When the reaction Ru(dmbd)(CO)3* → Ru(dmbd)(CO)2* + CO* on Al-terminated RuAl(100) precovered with 1.2 dmbd per nm² (1.61 nm² cell, dmbd: 2,3-dimethylbutadiene) is calculated with rev-vdW-DF2 (remark: the barrier may be far too high, as the path may not begin at the reactant's lowest pose; the saddle has no imaginary mode on a rigid slab), the Ru-C distance in the transition state (breaking bond) is 2.77 Å, the net Bader charge on the adsorbate in the transition state is -2.57 e and the zero-point correction to the forward barrier is -0.03 eV.